Calculated properties

tetragonal (P42/nmc) HfO2 with La on 6.25% of the cation sites and compensating vacancies on 1.56% of the O sites, clamped to the polar phase's (111) plane at -1% biaxial strain, in its own lowest orientation, one quasi-random Hf30La2O63 cell
functional: r2SCAN+rVV10
remark: the tetragonal cell is distorted, and is tetragonal only on average
mean Bader charge of La: 2.15 e
mean Bader charge of Hf: 2.73 e
mean Bader charge of O: -1.37 e

amorphous Si3N4 with 4.3 NH2 and 4.3 NH per nm², reaction Mo(CO)6 → Mo(CO)5* + CO at a full inhibitor layer of butyltrihydroxysilane (bound by Si(nBu)(OH)3 + NH2* → SiC4H11O3* + NH3; 3.4 per nm²), less one molecule per cell,, 1.16 nm² cell, gas at 10 Pa
functional: transition-state theory on rev-vdW-DF2//r2SCAN+rVV10
remark: not checked against measurements; from a constrained structure, not a true saddle; its edge-sharing tetrahedra may be unusually reactive; one patch of a glass that a learned potential made; the reference layer relaxed to a lower form; the slab has a lower form; with estimated vibrations
log10 of the rate constant of the reaction from the adsorbed state in s⁻¹ (250 °C): -4.1

α-cristobalite SiO2(101) slab with single (Q3) silanols at a coverage of 4.9 nm⁻², Si atom (in C2H6O2Si; bonded to 2 O, and to O of the surface) of the adsorbed product of the step O-Si(nPr)(OMe)2* + H → O-Si(OMe)2* + C3H8 (earlier: Si(nPr)(OMe)3 binds at O-H and loses OMe as MeOH), surface coverage 0.61 nm⁻²
functional: PBEsol ΔSCF on r2SCAN+rVV10 geometries
remark: not checked against measurements; the product may have lower forms
core-level Si 2p3/2 binding-energy shift (relative to Si bonded to 3 O and C in gaseous Si(nPr)(OMe)3): 1.14 eV

bare C54-TiSi2(001), Si atom (bonded to 2 N and 2 C) of intact adsorbed SiMe2(NMe2)2, coverage 0.64 per nm²
functional: RPBE ΔSCF on r2SCAN+rVV10 geometries
remark: its lab check passed, but had no case like this; the thin slab distorts; the surface is metastable, as it has a lower form; the hole is probably overscreened in this small cell
core-level Si 2p3/2 binding energy (from the Fermi level, calibrated to one measured line): 102.10 eV
core-level Si 2p3/2 binding-energy shift (relative to the substrate's own line): 3.02 eV

wurtzite gallium nitride, B substituting for N, q = +4, off-site relaxation to a geometry resembling B_i + neighboring vacancy
functional: r²SCAN
remark: rough, as a distortion around the defect is nearly unstable
on-site force constant of B (softest direction): 15.7 eV/Å²
on-site force constant of B (intermediate direction): 32.3 eV/Å²
on-site force constant of B (stiffest direction): 33.6 eV/Å²

bare Ru(0001) surface, reaction HfCp(NMe2)3 → C11H22HfN3* + H* (by C-H scission; HfCp(NMe2)3 = (cyclopentadienyl)tris(dimethylamido)hafnium) at a full inhibitor layer of 1-hexyne (bound by BuCCH → C6H9* + ½ H2; 6.3 per nm²), simulation cell cross-section 1.57 nm²
functional: r2SCAN+rVV10
remark: not checked against measurements; from a constrained structure, not a true saddle
transition-state energy (relative to the separated reactants): 8.12 eV
activation barrier (from the adsorbed state): 8.75 eV
shift of the transition-state energy by the inhibitor (inhibited less uninhibited surface, each at its best site): 11.17 eV

diamond (carbon)
functional: r²SCAN
lattice constant a: 3.561 Å
observed: a = 3.56 Å (diamond)

low-density amorphous structure of InGaZnO4 at 5.24 grams per cubic centimetre, O atom (bonded to 1 Ga and 2 Zn; 3.46 Å from the defect) at interstitial H (charge +1; as a hydroxyl; nearest metals Ga at 2.4 Å, Zn at 2.5 Å, Ga at 2.7 Å, Ga at 3.4 Å and Zn at 3.5 Å)
functional: r²SCAN
remark: not checked against measurements; a learned potential made the glass; without the cell's charged background, about 0.2 eV higher per unit of positive charge; with the core hole its sign may differ
initial-state O 1s binding-energy shift (relative to its element's mean in the defect-free film): -0.01 eV
initial-state O 1s binding-energy shift (relative to the same atom without the defect): 0.00 eV

w-aluminum nitride, Au substituting for Al, defect density 1e20 cm-3, +1 charge state, 3 unpaired spins, 300 K, BTE-RTA, electron-phonon scattering not included
functional: HSE06 (partly with r2SCAN force constants) + T-matrix and Boltzmann transport
remark: the same calculation in r2SCAN missed its lab check on dopants that give free carriers; the defect's scattering is probably a little low; leaves out scattering by the defect's spin or reorientation; from a small supercell, whose images affect the defect strongly
phonon frequency (below which 50% of the heat is carried): 6.5 THz
phonon mean free path (below which 50% of the heat is carried): 69 nm

HexSH adsorbed on bare Cu2O(111), molecular adsorbate, areal density 0.81 nm⁻²
functional: r2SCAN+rVV10
deformation energy of the surface: 0.51 eV
deformation energy of the adsorbate: 0.15 eV
interaction energy of the deformed adsorbate and surface: -2.77 eV
nonlocal dispersion term of the adsorption energy: -0.60 eV

amorphous In-Ga-Zn oxide (In:Ga:Zn = 2:1:2), O atom (of a hydroxyl; neighbours Ga at 2.04 Å (which has 5 O), Ga at 2.07 Å (5 O), Zn at 2.13 Å (5 O); H at 0.974 Å; 0.97 Å from the defect) at interstitial H (charge +1; as a hydroxyl; nearest metals Ga at 2.3 Å, Zn at 2.4 Å, Ga at 2.5 Å, Ga at 2.9 Å and In at 3.3 Å), 1 eV broadening, energy scale calibrated to ZnO's measured peak
functional: r2SCAN with a full core hole
remark: not checked against measurements; a learned potential made the glass; includes a lasting rearrangement of the glass
peak cross-section of the O K-edge absorption (1st of 3 peaks): 2.15 Mb
peak cross-section of the O K-edge absorption (2nd of 3 peaks): 0.78 Mb
peak cross-section of the O K-edge absorption (3rd of 3 peaks): 0.60 Mb

isolated system of one neutral boron atom and one neutral niobium atom, lowest-energy state found, with respect to the isolated atoms
functional: scalar-relativistic Hartree-Fock
remark: not checked against measurements
interaction energy (0.4 Å apart): 861.8 eV
interaction energy (0.45 Å apart): 623.9 eV
interaction energy (0.5 Å apart): 463.1 eV
interaction energy (0.6 Å apart): 270.7 eV
interaction energy (0.7 Å apart): 164.4 eV
interaction energy (0.8 Å apart): 99.86 eV

Ti(N(CH3)2)Cp adsorbed on Si-terminated TiSi(210) (axes b < c < a)
functional: RPBE//rev-vdW-DF2
remark: the same calculation in rev-vdW-DF2 missed its lab check
formation energy (against Ti(s), CH4(g), NH3(g) and H2(g)): 7.11 eV

substitutional Sn atom in the top layer of Rh(100)
functional: rev-vdW-DF2
height of Sn above the clean surface's top atoms: 0.41 Å
displacement of Sn from the lattice site: 0.41 Å
distance from Sn to the nearest Rh: 2.77 Å
Bader charge of Sn: 0.58 e
largest displacement of a host atom: 0.05 Å

amorphous Al2O3 on amorphous InGaZnO4, O vacancy (charge +2; 0.4 Å into the amorphous Al2O3 from the interface; nearest its centre are O at 1.3 Å, In at 2.1 Å and Al at 2.2 Å) in a stack
functional: PBEsol on HSE06 geometries
remark: atoms' shifts narrowly missed their lab check; one small model of the interface; includes a wider rearrangement of the stack; atoms move off their sites
initial-state O 1s binding-energy shift caused by the defect (one atom 2.6 Å from the defect's centre): -0.66 eV
initial-state O 1s binding-energy shift caused by the defect (one atom 2.9 Å from the defect's centre): 0.62 eV
initial-state Zn 2p binding-energy shift caused by the defect (one atom 3.0 Å from the defect's centre): -0.20 eV
initial-state O 1s binding-energy shift caused by the defect (one atom 3.0 Å from the defect's centre, the 3rd highest in value of 3 sorts there): -1.07 eV
initial-state O 1s binding-energy shift caused by the defect (one atom 3.0 Å from the defect's centre, the 2nd highest in value of 3 sorts there): 0.00 eV
initial-state O 1s binding-energy shift caused by the defect (one atom 3.0 Å from the defect's centre, the highest in value of 3 sorts there): 0.18 eV

SiCl4 on clean monoclinic ZrO2(-111), coverage 0.75 per nm², reacted: split into SiCl3 (on O and Zr) and Cl (on Zr), 1 Si-Cl bond opened
functional: rev-vdW-DF2//r2SCAN+rVV10
remark: not checked against measurements; other products may be lower
reactive adsorption energy from the gas (negative if exothermic): -2.50 eV